Calculated properties

rock-salt zirconium monocarbide [Fm-3m, no. 225], +3% biaxial strain in the (001) plane, other dimensions held / PET-OMAD-S (machine-learned potential) / strain energy Es 38.81 meV per atom / mean in-plane normal stress in the tension-positive convention 14.39 GPa
Li3Sb [Fm-3m], +0.5% uniaxial strain along [111] / LDA / strain energy Es 0.093 meV per atom / longitudinal stress in uniaxial tension (+) or compression (−) 0.540 GPa
Ca2ZnN2 [I4/mmm, no. 139], -0.8% biaxial strain in the (001) plane / PET-MAD-S 1.6 (machine-learned potential) / strain energy Es 1.134 meV per atom / mean in-plane normal stress in the tension-positive convention -1.454 GPa
MgZnO2 [P3m1, no. 156], +1.5% uniaxial strain along [0001] / rigid-ion Morse (force field) / strain energy Es 0.627 meV per atom / longitudinal stress in uniaxial tension (+) or compression (−) 1.201 GPa
tetragonal germanium oxide, -3.6% biaxial strain in the (001) plane, other dimensions held / SCAN / strain energy Es 50.09 meV per atom / mean in-plane normal stress in the tension-positive convention -25.20 GPa
half-Heusler ScNiSb, -0.5% biaxial strain in the (111) plane / PET-OMat-S (machine-learned potential) / strain energy Es 0.645 meV per atom / mean in-plane normal stress in the tension-positive convention -1.110 GPa
aluminium nitride (AlN), +2.4% biaxial strain in the (0001) plane / r2SCAN+D4 / strain energy Es 17.07 meV per atom / mean in-plane normal stress in the tension-positive convention 10.83 GPa
gamma′-TaCo3, +1% uniaxial strain along [001] / PET-OMat-S (machine-learned potential) / strain energy Es 0.716 meV per atom / longitudinal stress in uniaxial tension (+) or compression (−) 1.944 GPa
aluminium (Al), -1% biaxial strain in the (110) plane / PET-OMAD-S (machine-learned potential) / strain energy Es 1.485 meV per atom / mean in-plane normal stress in the tension-positive convention -1.483 GPa
wurtzite beryllia, -1% biaxial strain in the (0001) plane / Tersoff (force field) / strain energy Es 2.579 meV per atom / mean in-plane normal stress in the tension-positive convention -5.668 GPa
zinc-blende ZnSe [F-43m], +3% biaxial strain in the (110) plane, other dimensions held / PBEsol / strain energy Es 16.07 meV per atom / mean in-plane normal stress in the tension-positive convention 4.034 GPa
perovskite potassium magnesium trifluoride, +2.4% biaxial strain in the (001) plane, other dimensions held / WC / strain energy Es 6.641 meV per atom / mean in-plane normal stress in the tension-positive convention 3.625 GPa
KO3Br [R3m], +3.6% biaxial strain in the (0001) plane / PBEsol / strain energy Es 5.277 meV per atom / mean in-plane normal stress in the tension-positive convention 1.428 GPa
β-Sn [I41/amd], -0.8% biaxial strain in the (001) plane / PET-OMAD-S (machine-learned potential) / strain energy Es 1.209 meV per atom / mean in-plane normal stress in the tension-positive convention -0.938 GPa
rhombohedral BaTiO3 [R3m], +1.5% uniaxial strain along [0001] / PBEsol / strain energy Es 1.884 meV per atom / longitudinal stress in uniaxial tension (+) or compression (−) 3.405 GPa
galena (lead sulphide) [Fm-3m, no. 225], +3.6% biaxial strain in the (001) plane / LDA / strain energy Es 29.62 meV per atom / mean in-plane normal stress in the tension-positive convention 4.973 GPa
hexagonal diamond elemental silicon, +1.5% uniaxial strain along [11-20], other dimensions held / r2SCAN / strain energy Es 2.755 meV per atom / longitudinal stress in uniaxial tension (+) or compression (−) 2.897 GPa
zinc-blende cadmium(II) sulfide, -1.5% biaxial strain in the (111) plane / Stillinger-Weber (force field) / strain energy Es 4.961 meV per atom / mean in-plane normal stress in the tension-positive convention -2.178 GPa
zinc-blende ZnO, +2.4% biaxial strain in the (001) plane / Tersoff (force field) / strain energy Es 4.856 meV per atom / mean in-plane normal stress in the tension-positive convention 2.379 GPa
gallium(III) arsenide (GaAs), -1.5% biaxial strain in the (111) plane / MS2 / strain energy Es 5.263 meV per atom / mean in-plane normal stress in the tension-positive convention -2.822 GPa
gold (Au), +2% biaxial strain in the (001) plane, other dimensions held / PET-OMat-S (machine-learned potential) / strain energy Es 10.88 meV per atom / mean in-plane normal stress in the tension-positive convention 4.543 GPa
aluminium arsenide (AlAs), +0.8% biaxial strain in the (111) plane / PET-MAD-S 1.6 (machine-learned potential) / strain energy Es 1.470 meV per atom / mean in-plane normal stress in the tension-positive convention 1.242 GPa
GaAlP2 [P-4m2, no. 115], -1% biaxial strain in the (001) plane / SevenNet-0 (machine-learned potential) / strain energy Es 1.217 meV per atom / mean in-plane normal stress in the tension-positive convention -0.938 GPa
GaAlSb2 [P-4m2, no. 115], +1.5% biaxial strain in the (001) plane / PET-OMat-S+D3(BJ) (machine-learned potential) / strain energy Es 3.065 meV per atom / mean in-plane normal stress in the tension-positive convention 1.120 GPa
wurtzite GeC [P63mc], +1% biaxial strain in the (0001) plane / GFN1-xTB (tight binding) / strain energy Es 2.930 meV per atom / mean in-plane normal stress in the tension-positive convention 3.723 GPa
rock-salt lead(II) selenide, +3% uniaxial strain along [001] / GFN1-xTB (tight binding) / strain energy Es 19.01 meV per atom / longitudinal stress in uniaxial tension (+) or compression (−) 7.381 GPa
2H-SiC [P63mc], +0.8% biaxial strain in the (11-20) plane / GFN1-xTB (tight binding) / strain energy Es 2.051 meV per atom / mean in-plane normal stress in the tension-positive convention 3.613 GPa
LiNO3 [R-3c], +0.8% biaxial strain in the (0001) plane / PBEsol / strain energy Es 0.157 meV per atom / mean in-plane normal stress in the tension-positive convention 0.971 GPa
delta-Al3Ni2 [P-3m1], +3% uniaxial strain along [0001], other dimensions held / PBEsol (remark: doubtful) / strain energy Es 11.13 meV per atom
hexagonal WC [P-6m2], +0.75% biaxial strain in the (10-10) plane / CHGNet 0.3.0 (machine-learned potential) / strain energy Es 1.654 meV per atom / mean in-plane normal stress in the tension-positive convention 3.562 GPa
NbGa3 [I4/mmm, no. 139], -1.5% biaxial strain in the (001) plane / PET-OMat-S (machine-learned potential) / strain energy Es 6.965 meV per atom / mean in-plane normal stress in the tension-positive convention -4.704 GPa
cubic perovskite caesium cadmium fluoride, -1% biaxial strain in the (001) plane / PET-OMat-S (machine-learned potential) / strain energy Es 1.240 meV per atom / mean in-plane normal stress in the tension-positive convention -1.073 GPa